## β-Si3N4(0001) with 6.0 NH2/nm² and 6.0 NH/nm², band of the rock of NH2 bonded to Si (mixed with the motion of the slab's own bonds; Si-N stretch of NH2 bonded to Si; the higher in wavenumber of 2 such; 5 modes per cell) at the reacting site before the step N-MoF5* + N2H4 → N-MoF4(NHNH2)* + HF (earlier: MoF6 binds at N-H and loses F as HF; one surface proton had also moved), in-plane cell area of 1.5 nm²
GGA-PBEsol results
remark: not checked against measurements; rough, from few k-points
IR band intensity per simulation cell (sum over both field directions parallel to the surface): 720 km/mol

## α-cristobalite SiO2(101) surface with 4.9 single silanol groups per nm², band of the Si-O stretch of O bonded to Hf and Si (mixed with the symmetric N-C stretch of CH3 bonded to N; the lower in wavenumber of 2 such; one mode per cell) at the reacting site after the step Hf-O-H* + SiH(NMe2)3 → Hf-O-SiH(NMe2)2* + HNMe2 (earlier: HfCl4 binds at O-H and loses Cl as HCl, then H2O replaces the grafted group's Cl with OH, releasing HCl (three times)), in-plane cell area of 1.6 nm²
GGA-PBEsol results
remark: not checked against measurements; the product may have lower forms
IR intensity per cell with the field normal to the surface: 140 km/mol

## bare iridium (111) substrate, band of the antisymmetric deformation of CH3 bonded to N (the higher in wavenumber of 2 such; 2 modes per cell) at the reacting site before the step SiMe3* → SiMe2* + Me* (earlier: SiMe3(NMe2) dissociates at its bond to NMe2), in-plane cell area of 1.0 nm²
GGA-PBEsol results
remark: not checked against measurements
IR intensity per cell with the field normal to the surface: 1.2 km/mol

## amorphous InGaZnO4 with a surface OH density of 6.9 nm⁻², band of the Ga-O stretch of O bonded to Ga and Mo (mixed with the symmetric Mo-O stretch of O bonded to Ga and Mo; the lower in wavenumber of 2 such; one mode per cell) at the reacting site after the step O-H* + O-MoO2Cl* → (O)2MoO2* + HCl (earlier: MoO2Cl2 binds at O-H and loses Cl as HCl), in-plane cell area of 1.2 nm²
r2SCAN+rVV10 results
remark: not checked against measurements; one small patch, and a learned potential made the glass; the product may have lower forms
IR intensity per cell with the field normal to the surface: 6.6 km/mol

## hydroxylated m-HfO2(-111) with 2.3 terminal and 2.3 bridging OH groups per nm², band of the symmetric Mo-O stretch of O bonded to Hf and Mo (one mode per cell) at the reacting site after the step O-H* + MoO2Cl2 → O-MoO2Cl* + HCl, in-plane cell area of 1.3 nm²
GGA-PBEsol results
remark: not checked against measurements; the product may have lower forms
IR intensity per cell with the field normal to the surface: 50 km/mol

## clean Si0.5Ge0.5(001)-2×1, band of the Si-H stretch of SiH bonded to two Ge and Si (one mode per cell) at the reacting site after the step Si2H6(g) → Si2H5* + H* (at the two atoms of one dimer (bare Si and bare Si)), 2.5 nm² cell
rev-vdW-DF2 results
remark: not checked against measurements; the product may have lower forms
IR intensity per cell with the field normal to the surface: 9.8 km/mol

## bare Si(100), with buckled dimers (p(2×2)), band of the antisymmetric N-C stretch of CH3 bonded to N (one mode per cell) at the reacting site after the step SiMe3(NMe2) → SiMe3* + NMe2*, 1.2 nm² cell
rev-vdW-DF2 results
remark: not checked against measurements; the product may have lower forms
IR intensity per cell with the field normal to the surface: 1.7 km/mol

## bare Ru(0001), band of the bend of SiH bonded to three Ru (mixed with the antisymmetric stretch of H bonded to Ru and Si; the 2nd highest in wavenumber of 3 such; one mode per cell) at the reacting site before the step Cl* + SiH3* → SiH3Cl (earlier: SiH3Cl dissociates at its bond to Cl), 1.0 nm² cell
GGA-PBEsol results
remark: not checked against measurements
IR intensity per cell with the field normal to the surface: 0.8 km/mol

## Ge(100)-2×1 saturated with one OH and one H per dimer (OH groups aligned on one side of the row), band of the Ge-O stretch of O bonded to Ge and Hf (mixed with the Hf-O stretch of O bonded to Ge and Hf; the lower in wavenumber of 2 such; one mode per cell) at the reacting site after the step O-H* + Hf(NMe2)4 → O-Hf(NMe2)3* + HNMe2, in-plane cell area of 1.3 nm²
r2SCAN+rVV10 results
remark: not checked against measurements; the product may have lower forms
IR intensity per cell with the field normal to the surface: 4.0 km/mol

## bare Ta(110), band of the bend of CH bonded to two C and two Ta (mixed with the bend of CH bonded to two C and Ta; C-C stretch of CH bonded to two C and Ta; the 4th highest in wavenumber of 9 such; 2 modes per cell) at the reacting site after the step RuCp2 → Ru(C5H5)* + C5H5*, 1.2 nm² cell
r2SCAN+rVV10 results
remark: not checked against measurements; the product may have lower forms
IR intensity per cell with the field normal to the surface: 0.8 km/mol

## bare rhodium (111) substrate, band of the symmetric Si-C stretch of CH3 bonded to Si (one mode per cell) at the reacting site after the step SiMe3(NMe2) → SiMe3* + NMe2*, in-plane cell area of 1.0 nm²
r2SCAN+rVV10 results
remark: not checked against measurements; the product may have lower forms
IR intensity per cell with the field normal to the surface: 6.3 km/mol

## hydroxylated α-Al2O3(0001), with 15.3 bridging OH per nm², band of the O-H stretch of hydrogen-bonded OH bonded to two Al and Ru (the higher in wavenumber of 2 such; one mode per cell) at the reacting site after the step O-H* + Ru(EtCp)2 → O-Ru(EtCp)* + EtCpH, 1.4 nm² cell
rev-vdW-DF2 results
remark: not checked against measurements; the product may have lower forms
IR intensity per cell with the field normal to the surface: 8.6 km/mol

## AlN(10-10) passivated with one NH2 group on every outermost Al and one H atom on every outermost N, band of the wag of NH2 bonded to Hf (mixed with the rock of NH2 bonded to Hf; one mode per cell) at the reacting site before the step N-H* + N-Hf(NH2)3* → (N)2Hf(NH2)2* + NH3 (earlier: HfCl4 binds at N-H and loses Cl as HCl, then NH3 replaces the grafted group's Cl with NH2, releasing HCl (three times)), in-plane cell area of 0.9 nm²
r2SCAN+rVV10 results
remark: not checked against measurements; less sure, as it couples to atoms that were held
IR intensity per cell with the field normal to the surface: 10 km/mol

## zinc-blende ZnS(110) with 1 ML of H2S (one per surface Zn), one-third dissociated into SH and H, band of the antisymmetric Si-C stretch of CH3 bonded to Si (mixed with the rock of CH3 bonded to Si; one mode per cell) at the reacting site after the step S-H* + SiMe3(NMe2) → S-SiMe3* + HNMe2, in-plane cell area of 1.2 nm²
GGA-PBEsol results
remark: not checked against measurements; the product may have lower forms
IR intensity per cell with the field normal to the surface: 0.2 km/mol

## bare aluminum (111) substrate, band of the symmetric C-H stretch of CH3 bonded to N (mixed with the antisymmetric C-H stretch of CH3 bonded to N; 8 modes per cell) at the reacting site after the step Hf(NMe2)4 → Hf(NMe2)3* + NMe2*, in-plane cell area of 1.1 nm²
rev-vdW-DF2 results
remark: not checked against measurements; the product may have lower forms
IR intensity per cell with the field normal to the surface: 140 km/mol

## bare molybdenum (110) substrate, band of the bend of CH bonded to two C and two Mo (mixed with the C-C stretch of CH bonded to two C and two Mo; the 3rd highest in wavenumber of 7 such; 2 modes per cell) at the reacting site before the step C5H5* → C5H4* + H* (earlier: Cp is adsorbed alone), in-plane cell area of 1.1 nm²
rev-vdW-DF2 results
remark: not checked against measurements
IR intensity per cell with the field normal to the surface: 0.2 km/mol